Simulation summary

rVV10 predicts that Sn3GeS4 (Pm) has a bulk modulus B of 31 GPa.
HSE06 gives PtSiS<sub>3</sub> (#12) (remark: doubtful: it includes the strain energy of another functional's geometry) a formation energy from the elements of -0.67 eV atom⁻¹.
mBEEF predicts that zinc-blende ZnSe (F-43m) (+2.25% uniaxial strain along [110], other dimensions held) has an energy relative to the unstrained structure of 6.706 meV/atom and a σ<sub>uniaxial</sub> (tensile > 0) of 2.804 GPa.
optB86b-vdW gives TiZrBi (#139) a calculated band gap E<sub>g</sub> of 0.00 eV.